formula	case	theory	remark	log10 of the net rate per site in s⁻¹, ignoring competing reactions (150 °C)	log10 of the net rate per site in s⁻¹, ignoring competing reactions (250 °C)	log10 of the net rate per site in s⁻¹, ignoring competing reactions (350 °C)
amorphous SiO2 with 4.1 OH per nm²	reaction O-H* + Ru(EtCp)2 → O-Ru(EtCp)* + EtCpH (Ru(EtCp)2 = bis(ethylcyclopentadienyl)ruthenium) at a full inhibitor layer of 2,2,6,6-tetramethyl-3,5-heptanedione (enol) (bound by Hthd + OH* → C11H19O2* + H2O; 1.4 per nm²), 1.45 nm² cell, gas at 10 Pa	transition-state theory on optB88-vdW//r2SCAN+rVV10	not checked against measurements; one patch of a glass that a learned potential made; the reference layer relaxed to a lower form; the slab has a lower form; with estimated vibrations	-30.0	-24.0	-20.1